Q: What does r²SCAN+rVV10 with HSE06 band edges give for the Se_i defect in orthorhombic LiInSe2 (Pna21) (in the growth that favours it most)?
A: The defect formation energy with EF halfway between the VBM and CBM is 1.36 eV.

Q: What does r2SCAN give for the orthorhombic SrMg4Ga2(010) surface (Cmmm) (terminated by half a plane of Sr, with Ga beneath)?
A: The surface energy σ is 0.96 J/m².

Q: What does r²SCAN with HSE06 band edges give for P vacancy in Ga2SbP (I-42d)?
A: The emission bandwidth at 300 K for electron capture by a center of charge +1 is 0.33 eV.

Q: What does HSE06 give for the Li_Hg defect in orthorhombic HgCd2Te3 (Cmc21)?
A: The (0/−) thermodynamic transition level above the valence band edge is 0.04 eV and the (0/−) thermodynamic transition level below the conduction band edge is 1.02 eV.

Q: What does r2SCAN give for the tetragonal AgTaO3(201) surface (P4/mbm) (terminated by half a plane of AgO, with O beneath)?
A: The surface energy σ is 1.00 J/m².

Q: What does r²SCAN with HSE06 band edges give for Cl on O's site in Nd(SO4)(OH) (P21/c) (site 4e at 0.24 0.59 0.04) (remark: further charges may be stable; 4f levels left out)?
A: The (+/−) thermodynamic transition level above the valence band edge is 4.50 eV and the (+/−) thermodynamic transition level below the conduction band edge is 2.88 eV.

Q: What does HSE06 give for the (110) surface of AgC6F5 (Cmcm) (ending in F over F, C, CF and C, from the bulk band edges)?
A: The conduction band minimum below the vacuum level is 3.17 eV.

Q: What does r2SCAN give for the (001) facet of monoclinic BaVO2(AsO4) (P21/c) (O-terminated, with BaV beneath, from the bulk band edges)?
A: The E_vac − E_VBM is 7.53 eV.

Q: What does r2SCAN give for a random alloy of CuGa0.75Fe0.25S2 (I-42d)?
A: The ΔHf is -0.66 eV/atom.

Q: What does r²SCAN with HSE06 band edges give for praseodymium on the copper site in kesterite copper zinc tin selenide (2a position (0, 0, 0), optimal growth conditions for forming this defect) (remark: further charges may be stable)?
A: The E_form at the VBM (q = +2) is 1.61 eV, the E_form at the VBM (q = +1) is 2.37 eV and the E_form at the VBM (q = 0) is 3.15 eV.

Task: estimate the HSE06 result for vanadium at the Si position in zinc blende SiC.
Answer: (+/0) thermodynamic transition level above the valence band edge 1.18 eV, (+/0) thermodynamic transition level below the conduction band edge 1.05 eV, (0/−) thermodynamic transition level above the valence band edge 2.08 eV and (0/−) thermodynamic transition level below the conduction band edge 0.15 eV

Task: estimate the r2SCAN result for the tetragonal SrAgSeF(101) surface (P4/nmm) (Se-terminated, with AgF beneath).
Answer: surface energy σ 0.68 J/m²

Task: estimate the r2SCAN result for the V_O^0 defect in orthorhombic Al2Mo3O12 (site 8d at 0.1 0.41 0.17, O-rich).
Answer: defect formation energy without geometry optimisation 5.67 eV and Δμ_tot 0.0 μ_B

Q: What does r²SCAN with HSE06 band edges give for the Mg_Ga defect in orthorhombic Sr2ScGaS5 (Cmc21)?
A: The (0/−) thermodynamic transition level above the valence band edge is 0.58 eV and the (0/−) thermodynamic transition level below the conduction band edge is 2.35 eV.

Task: estimate the r²SCAN+rVV10 result for triclinic AgVP2Se6 (P1).
Answer: formation energy relative to the convex hull 0.0 meV atom⁻¹, cohesive energy 3.52 eV/atom and calculated density 4.92 g/cc

Task: estimate the r²SCAN+rVV10 with HSE06 band edges result for interstitial P in zinc-blende InP (F-43m) (in the growth that favours it most).
Answer: E_form at the VBM (q = +3) 2.00 eV, E_form at the VBM (q = +2) 2.06 eV, E_form at the VBM (q = +1) 2.29 eV, E_form at the VBM (q = 0) 2.99 eV, E_form at the VBM (q = -1) 4.32 eV and E_form at the VBM (q = -2) 6.67 eV

Task: estimate the r2SCAN result for the (100) surface of c-Zr3N4 (I-43d) (ending in half a plane of Zr over 2 N, from the bulk band edges).
Answer: E_vac − E_VBM 3.44 eV

Task: estimate the r²SCAN with HSE06 band edges result for In on Cd's site in Ag2CdSiSe2S2 (C2) (in the growth that favours it most).
Answer: E_form at the VBM (q = +1) -0.37 eV and E_form at the VBM (q = -1) 2.61 eV

Task: estimate the r²SCAN with HSE06 band edges result for the Sr_Ba defect in orthorhombic BaSO4 (Pnma) (in the growth that favours it most).
Answer: defect formation energy with EF halfway between the VBM and CBM -0.02 eV

Task: estimate the r²SCAN+rVV10 with HSE06 band edges result for the N_Te defect in monoclinic MgCdTe2 (Cm) (site 2a at 0.81 0 0.93) (remark: further charges may be stable).
Answer: (0/−) thermodynamic transition level above the valence band edge 0.19 eV and (0/−) thermodynamic transition level below the conduction band edge 2.19 eV

Task: estimate the HSE06 result for the Ta_i defect in monoclinic Mg2TaN3 (C2/m) (remark: further charges may be stable).
Answer: (2+/+) thermodynamic transition level above the valence band edge 2.13 eV, (2+/+) thermodynamic transition level below the conduction band edge 0.00 eV, (+/0) thermodynamic transition level above the valence band edge 2.13 eV and (+/0) thermodynamic transition level below the conduction band edge 0.00 eV

Task: estimate the r²SCAN with HSE06 band edges result for the La_Ca defect in tetragonal CaZrV2O8 (I-4m2) (in the growth that favours it most) (remark: further charges may be stable).
Answer: defect formation energy with EF halfway between the VBM and CBM -0.33 eV

Q: What does r2SCAN give for a statistically disordered mixed crystal of Ni3Ge0.25Sn0.75 (Pm-3m)?
A: The avg. NN spacing (Ni–Ge) is 2.53 Å and the avg. NN spacing (Ni–Sn) is 2.60 Å.

Q: What does DD-RSH-CAM give for the K_Ba defect in orthorhombic Ba2CaF6 (Immm)?
A: The (0/−) thermodynamic transition level above the valence band edge is 4.06 eV and the (0/−) thermodynamic transition level below the conduction band edge is 8.29 eV.